Computed values

Ru (ruthenium) in P6_3/mmc, Ru-site Pd at the energy barrier top for 1/3[-12-10] shear on (10-10)
functional: r²SCAN
remark: not checked against measurements; the reference site may not be converged
segregation energy at the site closest to the fault plane (negative = bound): -0.344 eV